Compound; Space group; Case; Theory; Remark; Result
InAl4BAs6; P3m1; Zn substituting for In, 1 in 4; r2SCAN+rVV10; doubtful: the moment doesn't fit the electron count, so bands are partly filled on this k-mesh; "net spin moment of the cell 0.556 μB; largest spin moment on one atom 0.044 μB"
Cu7In intermetallic; Fm-3m; Fe_Cu defect (next to 10 Cu and 2 In), 1 in every 28 substituted; HSE06; doubtful; net spin moment of the cell 3.299 μB
Ag4Ge2HgS7; Cc; Mn_Ag defect (site 2 of 4), 1 in every 8 substituted; OFR2; doubtful: the moment doesn't fit the electron count, so bands are partly filled on this k-mesh; "net spin moment of the cell 4.111 μB; largest spin moment on one atom 4.152 μB"
AsIn3P2; Pmm2; neutral V_P defect (site 1 of 3), cell size N_atoms = 24; LDA; doubtful; "net spin moment of the cell 0.242 μB; largest spin moment on one atom 0.038 μB"
At2H4MgO2; C2/m; neutral V_At defect, cell size N_atoms = 36; r2SCAN; -; "net spin moment of the cell 1 μB; largest spin moment on one atom 0.095 μB"
Mg3Cd3Se4Te2; P3m1; Sb substituting for Te (next to 4 Cd), 1 in 8; PBEsol; doubtful: the moment doesn't fit the electron count, so bands are partly filled on this k-mesh; "net spin moment of the cell 0.556 μB; largest spin moment on one atom 0.147 μB"
YScO3 (yttrium scandium oxide); Imma; Ba_Y defect, dopant: Ba, 25%; LMBJ; -; "net spin moment of the cell 1 μB; largest spin moment on one atom 0.744 μB"
spinel GeNi2O4; -; Se_Ni defect, dopant: Se, 12.5%; r2SCAN; -; "net spin moment of the cell 14 μB; largest spin moment on one atom 1.688 μB"
ordered W0.5Mo0.5S2; Cm; Bi_Mo defect (site 1 of 2), 1 in every 6 substituted; PBEsol; doubtful; "net spin moment of the cell 0.232 μB; largest spin moment on one atom 0.104 μB"
diamond cubic Si; Fd-3m; Re_Si defect, 1 in every 32 substituted; TPSS; -; "net spin moment of the cell 1 μB; largest spin moment on one atom 0.637 μB"
In7GaTe3Se5; P3m1; As substituting for Se (site 2 of 5), 1 in 15; M08-SO; doubtful; "net spin moment of the cell 0.500 μB; largest spin moment on one atom 0.151 μB"
WSSe; P-6m2; Bi substituting for Se, 12.5% Bi; r2SCAN+D3(BJ); doubtful: the moment doesn't fit the electron count, so bands are partly filled on this k-mesh; "net spin moment of the cell 0.750 μB; largest spin moment on one atom 0.114 μB"
Au; Fm-3m; vanadium at a substitutional site, 1 in every 27 substituted; r2SCAN; doubtful; net spin moment of the cell 4.026 μB
Ba2IrO4 (barium iridium oxide); P4/mmm; Cl_O defect, 1 in every 16 substituted; r2SCAN+rVV10; not the ground state; "net spin moment of the cell 11 μB; largest spin moment on one atom 1.341 μB"
Sc2Se2Te; Immm; Sb substituting for Te, 1 in 9; r2SCAN; -; "net spin moment of the cell 1 μB; largest spin moment on one atom 0.440 μB"
LaCoN3 (lanthanum cobalt nitride); P-1; neutral V_N defect (4-fold site), cell size N_atoms = 30; LDA+U; -; "net spin moment of the cell 9 μB; largest spin moment on one atom 2.399 μB"
BiIO3Te; P21/c; neutral Te_I defect, cell size N_atoms = 24; rVV10; -; "net spin moment of the cell 1 μB; largest spin moment on one atom 0.558 μB"
cubic O3SrTi; Pm-3m; Ir_Sr defect, 1 in every 8 substituted; r2SCAN+rVV10; doubtful: the cell's symmetry or starting geometry may have kept it from a lower structure; "net spin moment of the cell 3 μB; largest spin moment on one atom 2.459 μB"
Al2B3GaN6; P31m; neutral V_B defect, cell size N_atoms = 36; LDA; -; "net spin moment of the cell 1.074 μB; largest spin moment on one atom 0.235 μB"
CaIrO3-type MgO3Si; -; As_Mg defect, 1 in every 6 substituted; optB86b-vdW; -; "net spin moment of the cell 1 μB; largest spin moment on one atom 0.337 μB"
SrAlVO5 (strontium aluminum vanadium oxide); C2/c; neutral Vac_V defect, cell size N_atoms = 32; PBEsol; -; "net spin moment of the cell 1 μB; largest spin moment on one atom 0.399 μB"
KP; P212121; Te substituting for P (6-fold site), 1 in 16; r2SCAN+D3(BJ)-ATM; -; "net spin moment of the cell 1 μB; largest spin moment on one atom 0.242 μB"
L10 FePt; P4/mmm; Ga_Fe defect, 1 in every 16 substituted; r2SCAN; doubtful; net spin moment of the cell 53.67 μB
AlGaPSb; P2/m; neutral Ga_P defect, cell size N_atoms = 32; r2SCAN; doubtful: the moment doesn't fit the electron count, so bands are partly filled on this k-mesh; "net spin moment of the cell 0.535 μB; largest spin moment on one atom 0.068 μB"